Within DFT-r2SCAN, PdCuGe (C2/m) (remark: metallic, and in good metals electrons carry most of the heat) is found to have a Pugh ratio (K/G) of 3.91, a speed of longitudinal sound waves of 4.36 km s⁻¹, a transverse wave speed cT of 1.91 km s⁻¹, a mean acoustic wave velocity of 2.15 km s⁻¹, a Debye temperature TD of 263 K and a minimum lattice contribution to the thermal conductivity of 0.77 W/(m·K).
Sr6Cu(CN2)2N3 (P21/c) was studied in DFT-r2SCAN, where its E(VB) − E(VB−1) equals 0.00 eV.